[optB88-vdW] RuCu5 [C2/m], (100) surface, 15.4 Å film (remark: doubtful: it includes the strain energy of another functional's geometry): specific surface energy = 1.7 J/m²
[BEEF-vdW] Mg4LaIr2 [P42/mnm], (100) surface, 4.2 Å film: DOS within ~0.2 eV of E_F = 0.631 states/eV per atom
[HSEsol] Ta4Nb4AsP7 [No. 8]: DOS within ~0.4 eV of E_F = 0.131 states/eV per atom
[MS-PBEl] RbNa2SbO4 [No. 121] (remark: doubtful: it includes the strain energy of another functional's geometry): E_form = -1.6 eV per atom
[DFT (r2SCAN)] α-NaVO3 [C2/c], Cd substituting for Na (site 2 of 2), 1 in 8: total spin magnetic moment of the cell = 1 μ_B, maximum local spin moment = 0.273 μ_B
[DFT (r2SCAN)] Ta4V2C3 [No. 156], Nb_Ta defect (site 3 of 4), 1 in 16: DOS within ~0.4 eV of E_F = 0.368 states/eV per atom
[hybrid DFT (HSE06)] GeSi5 [R32], (0001) surface, 12.7 Å film, hydrogen-capped: calculated VBM–CBM gap = 1.3 eV
[MVS] La2Ru2Al [Immm], (100) surface, 6.0 Å film (remark: doubtful): DOS within ~0.2 eV of E_F = 0.626 states/eV per atom
[SevenNet-0 (machine-learned potential)] HfZn3Al2Ga [No. 12]: E_form = -0.1 eV per atom
[DFT (r2SCAN)] Au6In [No. 123], Pb_In defect, 1 in 4: cell parameter a = 4.010 Å, c = 8.581 Å, ⟨d_NN⟩ (dopant site, 12-fold coordination) = 3.034 Å, volume change per atom = 1.792 %
[vdW-DF-cx] CoPt2Ni [No. 166], (11-20) slab, 5.3 Å film (remark: doubtful: it includes the strain energy of another functional's geometry): specific surface energy = 2.7 J/m²
[DFT (r2SCAN)] Hf2Pd2Au [No. 63], (110) slab, 9.3 Å film: DOS within ~0.2 eV of E_F = 0.565 states/eV per atom
[vdW-DF] ZrSe2I2 [No. 2]: electron effective mass m* = 1.67 m_0
[rVV10] LuH2Br [R-3m]: m_h* (harmonic average over directions) = 0.259 m_0, Voigt–Reuss–Hill shear modulus = 24.29 GPa, aggregate Young's modulus Y (VRH) = 61.37 GPa, elastic stiffness c11 = 134.0 GPa, elastic stiffness c12 = 37.68 GPa
[DFT (PBEsol)] AgCu4Al2, (100)-cut slab, about 8 Å thick (on the ordered crystal's own axes), with Rh for the outermost Ag: DOS within ~0.2 eV of E_F = 0.371 states/eV per atom
[PET-OMat-S (machine-learned potential)] Sc3HfC2Sb2 [No. 156], (11-20) slab, 6.7 Å film: specific surface energy = 1.3 J/m²